Simulation summary

ordered Hf0.25Zr0.5Ti0.25Pt (Pm) by r²SCAN -> density 13.48 g/cm³, energy above competing phases 20 meV/atom, cohesive energy 6.78 eV/atom, states at Fermi level 0.44 per eV per atom
InCd (P63/mmc) by r2SCAN+rVV10 -> spin polarisation of the current, negative for the minority spin 0.00 %, root-mean-square Fermi velocity 12.88 10⁵ m/s, lowest plasma frequency of any direction 7.42 eV, resistivity times mean free path 10.9 10⁻¹⁶ Ω m², resistivity times mean free path, along the best axis 10.6 10⁻¹⁶ Ω m², resistivity times mean free path, along the worst axis 11.7 10⁻¹⁶ Ω m²
(201)-oriented Ga2SrBa4Li2P4H2S2 surface (Pc) by r²SCAN -> surface energy 0.39 J/m2
ZnSrOS (P63mc) by ensemble Monte Carlo (on r2SCAN's valleys corrected by HSE06) -> mean velocity of electrons over their first 50 nm at 100 kV/cm 1.19 10⁷ cm/s, drift velocity of electrons at 100 kV/cm 1.26 10⁷ cm/s
TiHfPtO6 (P312), temperature: 300 by r2SCAN+U -> lattice thermal conductivity along c at 300 K by the Boltzmann equation in r2SCAN+U 11.88 W/(m K)
(110)-oriented AlRh4Mg3 surface (Im-3m) by r²SCAN -> surface energy 1.83 J/m2
Ba3Pd2S (Pmmn) by r²SCAN -> volume 31.8 Å³/atom
MgAl3SiN5 (P21), temperature: 300 by Boltzmann equation in PET-MAD, on a structure that the potential relaxed and DFT didn't -> share of the lattice thermal conductivity that is tunnelling between modes at 300 K by the Boltzmann equation in a learned potential 0.77 %, share of the heat-carrying phonons' scattering that is by four-phonon collisions at 300 K by the Boltzmann equation in a learned potential 1.7 %, free path beyond which half of the heat is carried at 300 K by the Boltzmann equation in a learned potential 286.1 nm, lattice thermal conductivity along a at 300 K by the Boltzmann equation in a learned potential 93.58 W/(m K), lattice thermal conductivity along b at 300 K by the Boltzmann equation in a learned potential 105.21 W/(m K), lattice thermal conductivity along c at 300 K by the Boltzmann equation in a learned potential 96.49 W/(m K)
Mo8ZrO26 (P-1) by rev-vdW-DF2 -> theoretical band gap 1.60 eV
ordered Ta0.5Nb0.5OI2 (P1) by DD-r2SCANH with spin-orbit coupling -> theoretical band gap 1.92 eV
MoBO3 (Cmcm) by r2SCAN+U -> density 4.83 g/cm³, energy above competing phases 56 meV/atom
Ag6O12S (F-43m) by r²SCAN -> bulk modulus 124 GPa